formula & space group & system & functional & maximum directional lattice thermal conductivity at 100 K from the Boltzmann transport equation with r2SCAN [W m⁻¹ K⁻¹] & directionally averaged lattice thermal conductivity κ$_{l}$ at 100 K for a monoisotopic composition (Peierls–Boltzmann equation, r2SCAN) [W m⁻¹ K⁻¹] & 4-phonon to total scattering rate ratio for heat-carrying modes (phonon BTE, r2SCAN, 100 K) [%] & phonon mean free path at 50% cumulative lattice thermal conductivity at 100 K (BTE, r2SCAN) [nm] & a-axis lattice thermal conductivity at 100 K (r2SCAN, phonon BTE) [W m⁻¹ K⁻¹] & b-axis κ$_{l}$ at T = 100 K obtained by solving the BTE with the r²SCAN functional [W m⁻¹ K⁻¹] \\
\hline
Na$_{2}$Zn$_{2}$O$_{3}$ & P4$_{3}$2$_{1}$2, tetragonal & temperature: 100 & r2SCAN meta-GGA & 14.43 & 14.53 & 3.0 & 184.8 & 14.43 & 14.43 \\
zinc-blende GeSi & F-43m & temperature: 100 & r2SCAN meta-GGA & 478.79 & 1144.55 & 1.4 & 11538.7 & 478.79 & 478.79 \\
Ag$_{2}$SnTe$_{2}$Se & Cmc2$_{1}$, orthorhombic & temperature: 100 & r2SCAN meta-GGA & 2.52 & 2.28 & 17.6 & 201.0 & 2.14 & 2.12 \\